Calculated properties

## Sn₂Ag₄Au₃ (C2/m)
r2SCAN meta-GGA results
shortest nearest-neighbor distance: 2.918 angstrom

## HfZr5N5 (C2/m)
r2SCAN meta-GGA results
shortest nearest-neighbor distance: 2.224 angstrom

## Mo₃Ti₄ (C2/m)
r2SCAN meta-GGA results
shortest nearest-neighbor distance: 2.641 angstrom

## Ni₂Pt₄Fe₃ (C2/m)
r2SCAN meta-GGA results
shortest nearest-neighbor distance: 2.551 angstrom

## CoSrTeO₅ (C2/c)
HSE06 hybrid DFT results
shortest nearest-neighbor distance: 1.895 angstrom

## Pd2Au3Sn2 (C2/m)
r2SCAN meta-GGA results
shortest nearest-neighbor distance: 2.696 angstrom

## RbO₈ (C2/m)
DFT (PBEsol) results
shortest nearest-neighbor distance: 1.224 angstrom

## PdZr₂Se₆ (C2/m)
r2SCAN meta-GGA results
shortest nearest-neighbor distance: 2.414 angstrom

## ZrTl₂Br₆ (C2/m)
HSE06 hybrid DFT results
shortest nearest-neighbor distance: 2.621 angstrom

## RbAuSeS2 (C2/c)
r2SCAN meta-GGA results
shortest nearest-neighbor distance: 2.251 angstrom

## Ga₃Ni₂Ca₂ (C2/m)
r2SCAN meta-GGA results
shortest nearest-neighbor distance: 2.399 angstrom

## Be2HgZnSe4 (Cm)
HSE06 hybrid DFT results
shortest nearest-neighbor distance: 2.190 angstrom

## AlGa₂As₃ (Cc)
HSE06 hybrid DFT results
shortest nearest-neighbor distance: 2.455 angstrom

## Ti2Cr2C3 (C2/m)
DFT (PBEsol) results
shortest nearest-neighbor distance: 1.918 angstrom

## Au₈Pd₂Y (C2/m)
r2SCAN meta-GGA results
shortest nearest-neighbor distance: 2.836 angstrom

## FePTe (P2₁/c)
r2SCAN meta-GGA results
shortest nearest-neighbor distance: 2.213 angstrom